Al2La3O7 (I4/mmm), Pb atom occupying an Al lattice site, 1 of 8 replaced
functional: HSE06
D(E) averaged from about 0.4 eV below to about 0.4 eV above EF: 0.058 states/eV per atom

Sn2Pb3SSe4(100) slab (I4/mmm), 6.4 Å thick film
functional: optB88-vdW
remark: doubtful
work function φ: 4.20 eV

In6PtSr2 (P-3m1)
functional: HSEsol
calculated band gap: 0.00 eV

Y2Ge3N4O3, (100) film, about 8 Å thick (on the ordered crystal's own axes), with As for the outermost N
functional: HSE06
calculated band gap: 1.09 eV